First-principles data

[HSE06@PBE] BaAl2SnO6 (R32), at 3 GPa: computed smallest direct gap = 1.669 eV